Computed values

monoclinic ordered Al1.5In0.5S3 (Cm, monoclinic), +3% (001) biaxial strain / DFT (PBEsol) / static dielectric constant: 7.1
CsGaTe2 (C2/c), on the lattice of CsGaSe2 / r2SCAN meta-GGA / static dielectric constant: 8.5